YSc2InN4 [I-4m2, no. 119] by DFT (PBEsol) → lowest optical phonon at the zone centre (negative if imaginary) 138.8 cm⁻¹
TaSiC2, (11-20)-oriented slab, about 10 Å thick (on the ordered crystal's own axes), with Nb for the outermost Ta by DFT (PBEsol) → calculated band gap 0.00 eV
TiGeSi [C2/c, no. 15], (100)-oriented surface, 10.6 Å film by DFT (PBE) → density of states within about 0.2 eV of the Fermi level 0.522 states/eV per atom
In2Bi [P-6m2, no. 187], (11-20)-oriented surface, 8.1 Å film by r2SCAN meta-GGA → calculated band gap 0.00 eV
GdPd2P2 [I4/mmm, no. 139], (100)-oriented surface, 6.2 Å film by DFT (PBE) → net magnetic moment 1.42 μB per atom
tetragonal SrTiO3 [I4/mcm] by DFT (PBE) → lattice constant a 5.555 Å, lattice constant c 7.893 Å [experiment: a = 5.51, c = 7.798 Å (tetragonal, below 105 K)]
BiSeI [Pnma, no. 62] by r2SCAN meta-GGA → mean electron effective mass 0.33 electron masses
ZrSeTe, ultrathin sheet, under -2% of biaxial strain in its plane by DFT (PBEsol) → density of states within about 0.4 eV of the Fermi level 0.262 states/eV per atom
ordered Sn0.25Ge0.5Si0.25O2 [Pmmm, no. 47] by SevenNet-l3i5 (machine-learned potential) → shear modulus (Hill average) 122.4 GPa, Young's modulus (Hill average) 309.6 GPa, Poisson's ratio (Hill average) 0.265, longitudinal speed of sound in a polycrystal 8.113 km/s, transverse speed of sound in a polycrystal 4.588 km/s, elastic Debye temperature 705.2 K
TiSnSe4 [Imma, no. 74], (110)-oriented surface, 7.8 Å film by DFT (PBEsol) → calculated smallest direct gap 0.246 eV
wurtzite BN, (11-20)-oriented surface, 6.4 Å film by non-SCC DFTB+LJ (tight binding) → surface energy 1.50 J/m²
ordered W0.5Mo0.5Se2 [C2/m, no. 12], ultrathin sheet, 1 layer by rev-vdW-DF2 (remark: doubtful) → mean electron effective mass 0.50 electron masses
ordered Cs2Te0.5Se2.5 [Cm, no. 8] by DFT (PBE) → density 4.252 g/cm³, mean distance to the nearest neighbour 2.961 Å, lattice constant a 11.84 Å, lattice constant b 8.176 Å, lattice constant c 8.504 Å, β of the conventional cell 91.28 °
Ti2AuCuSi4 [P-4m2], Ta substituting for Ti, 1 in 8 by MACE-MPA-0 (machine-learned potential) → substitution energy 0.39 eV
W3Mn [R-3m, no. 166] by DFT-LDA → density of states within about 0.2 eV of the Fermi level 0.806 states/eV per atom, mean Fermi velocity 4.675 10⁵ m/s, spin polarisation near the Fermi level 30.66 %, largest spin moment on one atom 1.260 μB
ScBi2AlO6 [R3, no. 146] by MACE-MPA-0+D3(BJ) (machine-learned potential) → formation energy -2.46 eV per atom
Ti4CN [I-4m2], (100) surface, 6.2 Å film by DFT-LDA → calculated band gap 0.00 eV
TiMoTe4 [P-6m2, no. 187] by DFT (PBE) → density of states within about 0.4 eV of the Fermi level 0.425 states/eV per atom
Co2AgCu [P1, no. 1] by DFT-LDA → density of states within about 0.4 eV of the Fermi level 1.044 states/eV per atom, spin polarisation near the Fermi level -62.74 %, largest spin moment on one atom 1.527 μB
FeNiB2 [Amm2, no. 38], (110)-oriented surface, 6.2 Å film by DFT (PBEsol) → mean distance to the nearest neighbour 1.908 Å, distance between the film's outermost nuclei 5.005 Å, shortest distance between two atoms 1.768 Å
InGa2Sb3 [I-4m2, no. 119] by DFT (PBEsol) → lattice constant a 4.421 Å, lattice constant c 18.75 Å
K2AlF5 [P4/mmm] by PET-MAD-S 1.6 (machine-learned potential) → formation energy -3.55 eV per atom
BaS2 [C2/c, no. 15], neutral vacant Ba site, 24-atom cell, Ba-rich by DFT (PBEsol) (remark: doubtful: it includes the strain energy of another functional's geometry) → formation energy 7.10 eV
TiCu, (100)-oriented slab, about 8 Å thick, with Ag for the outermost Cu by DFT-LDA → density of states within about 0.2 eV of the Fermi level 1.105 states/eV per atom